We ran hybrid DFT (HSE06) on rhenium at the magnesium position (Re$_{\mathrm{Mg}}$) in normal spinel magnesium aluminate (remark: this charge state isn't settled) and found that its d$_{min}$(Re–O), q = -1 is 1.92 angstrom, its Δr(Re) from the lattice site, q = -1 is 0.48 angstrom, its d$_{min}$(Re–O), q = -2 is 1.93 angstrom and its Δr(Re) from the lattice site, q = -2 is 0.68 angstrom.

We ran hybrid DFT (HSE06) on rhenium at the tantalum position (Re$_{\mathrm{Ta}}$) in B-tantalum pentoxide and found that its d$_{min}$(Re–O), q = +2 is 1.72 angstrom, its Δr(Re) from the lattice site, q = +2 is 0.06 angstrom, its d$_{min}$(Re–O), q = +1 is 1.71 angstrom, its Δr(Re) from the lattice site, q = +1 is 0.07 angstrom, its d$_{min}$(Re–O), q = 0 is 1.80 angstrom and its Δr(Re) from the lattice site, q = 0 is 0.10 angstrom.

When rhenium at the lanthanum position (Re$_{\mathrm{La}}$) in A-type lanthanum oxide is calculated with DD-RSH-CAM, the d$_{min}$(Re–O), q = +4 is 1.84 angstrom, the Δr(Re) from the lattice site, q = +4 is 0.25 angstrom, the d$_{min}$(Re–O), q = +3 is 1.72 angstrom, the Δr(Re) from the lattice site, q = +3 is 0.44 angstrom, the d$_{min}$(Re–O), q = +2 is 1.83 angstrom and the Δr(Re) from the lattice site, q = +2 is 0.44 angstrom.